DFT results

At the HSE06 level, PrYO2 (space group No. 166) shows a DOS within ~0.2 eV of EF of 0.156 states/eV per atom, a degree of spin polarisation around EF of -0.10 % and a largest atomic spin magnetic moment of 1.915 Bohr magnetons.
At the r2SCAN level, Ni3In (space group No. 221) (-2.4% axial strain in the [001] direction) shows a DOS within ~0.2 eV of EF of 0.698 states/eV per atom, a mean Fermi velocity ⟨vF⟩ of 2.919 10⁵ m/s, a degree of spin polarisation around EF of -63.94 %, a largest atomic spin magnetic moment of 0.371 Bohr magnetons, an elastic strain energy of 2.591 meV atom⁻¹ and an applied uniaxial stress (σ > 0 for tension) of -2.728 GPa.
At the LDA level, Hf5Au (space group No. 123) shows a DOS within ~0.2 eV of EF of 1.077 states/eV per atom.
According to SCAN, Sn2GeSi (space group Pmm2) (at 1 GPa) has a DOS within ~0.2 eV of EF of 0.042 states/eV per atom.
According to HISS+SOC, LaRuAsO (space group No. 129) has a DOS within ~0.2 eV of EF of 0.147 states/eV per atom.
At the r²SCAN+D3(BJ)-ATM level, Pd2AgZn (space group No. 123) shows a DOS within ~0.2 eV of EF of 0.226 states/eV per atom.
According to PBEsol, D019 Mg3Y (space group No. 194) has a DOS within ~0.2 eV of EF of 0.856 states/eV per atom.
At the r2SCAN level, Lu2AsBi (space group No. 166) ((0001) in-plane biaxial strain of +2.4%) shows a DOS within ~0.2 eV of EF of 0.124 states/eV per atom, an elastic strain energy of 11.73 meV atom⁻¹ and a mean in-plane stress σ∥ (positive = tensile) of 2.883 GPa.
At the HSE03 level, In3Bi2 (space group P-3m1) shows a DOS within ~0.2 eV of EF of 0.349 states/eV per atom.
According to HSE06, Au5Ag (space group No. 123) has a DOS within ~0.2 eV of EF of 0.252 states/eV per atom.
According to PBEsol+D3(BJ), gray tin (tin) ((110) in-plane biaxial strain of +1%) has a DOS within ~0.2 eV of EF of 0.064 states/eV per atom, an elastic strain energy of 1.594 meV atom⁻¹ and a mean in-plane stress σ∥ (positive = tensile) of 0.777 GPa.
According to r²SCAN+D3(BJ), Ti2V3C4 (space group No. 12) has a DOS within ~0.2 eV of EF of 0.406 states/eV per atom.
According to TASK, CsZn4Bi3 (space group No. 123) has a DOS within ~0.2 eV of EF of 0.094 states/eV per atom.
At the PBEsol level, HfZrTa2Ge2 (space group No. 107) (+1% strain along [110], no Poisson relaxation) shows a DOS within ~0.2 eV of EF of 0.463 states/eV per atom, an elastic strain energy of 2.013 meV atom⁻¹ and an applied uniaxial stress (σ > 0 for tension) of 3.430 GPa.
At the HSE06 level, Pt2ZrS4Te2 (space group No. 156) (constrained to the Hf2ZrS4Te2 lattice) shows a DOS within ~0.2 eV of EF of 0.073 states/eV per atom.
At the r2SCAN level, TaTiSi2C4 (space group No. 156) shows a DOS within ~0.2 eV of EF of 0.277 states/eV per atom.
At the AM05 level, Mo3Ru4Al (space group No. 65) (constrained to the Ta3Ru4Al lattice) shows a DOS within ~0.2 eV of EF of 1.054 states/eV per atom.
At the r2SCAN level, Ti2NiAl3 (space group No. 166) shows a DOS within ~0.2 eV of EF of 0.905 states/eV per atom.
At the r²SCAN+D3(BJ)+SOC level, Zn3Ge (space group No. 221) (constrained to the Cu3Ge lattice) shows a DOS within ~0.2 eV of EF of 0.226 states/eV per atom and a mean Fermi velocity ⟨vF⟩ of 15.59 10⁵ m/s.
According to HSEsol, Ti3Pt2Ga (space group No. 123) has a DOS within ~0.2 eV of EF of 0.710 states/eV per atom, an arithmetic mean of the Voigt and Reuss shear moduli of 82.79 GPa, a Hill-averaged Young's modulus of 217.4 GPa, an elastic tensor component C11 of 275.2 GPa, an elastic tensor component C12 of 175.5 GPa and an elastic tensor component C13 of 133.7 GPa.
According to HSE06, NiRu2 (space group No. 164) has a DOS within ~0.2 eV of EF of 0.965 states/eV per atom and a mean Fermi velocity ⟨vF⟩ of 5.181 10⁵ m/s.
According to PBEsol, InYScAl (space group No. 216) has a DOS within ~0.2 eV of EF of 0.480 states/eV per atom, a mean Fermi velocity ⟨vF⟩ of 3.350 10⁵ m/s, an arithmetic mean of the Voigt and Reuss shear moduli of 27.28 GPa, a Hill-averaged Young's modulus of 72.58 GPa, an elastic tensor component C11 of 80.37 GPa and an elastic tensor component C12 of 66.91 GPa.
According to PBEsol, MgSc2HfN4 (space group P2/m) (+1% uniaxial strain along [100]) has a DOS within ~0.2 eV of EF of 0.042 states/eV per atom, an elastic strain energy of 1.306 meV atom⁻¹ and an applied uniaxial stress (σ > 0 for tension) of 3.762 GPa.
According to r2SCAN, MoCu5 (space group No. 65) (constrained to the MoNi5 lattice) has a DOS within ~0.2 eV of EF of 0.845 states/eV per atom.